{"compound": "orthorhombic Pb2BiTaO6", "space_group": "Amm2, #38", "method": "DFT (PBEsol)", "cell volume per atom [Å³/atom]": 16.6}
{"compound": "tetragonal ordered Hf0.5Zr0.5N", "space_group": "P4/mmm, #123", "method": "DFT (PBE)", "Debye temperature derived from elastic moduli [K]": 556.9}
{"compound": "TaSnS2Se2", "system": "sheet, -0.8% biaxial strain in its plane", "method": "DFT (LDA)", "average nearest-neighbor distance [Å]": 2.501, "vertical distance between the top and bottom atoms [Å]": 3.145, "min. S–1NN distance [Å]": 2.432, "maximum first-shell bond length around sulfur [Å]": 2.637}
{"compound": "orthorhombic RuC2", "space_group": "Immm, #71", "system": "lattice parameters set to RuB2 values", "method": "DFT (PBE)", "average nearest-neighbor distance [Å]": 1.649, "average distance from the C site to its 3 nearest neighbors [Å]": 1.896}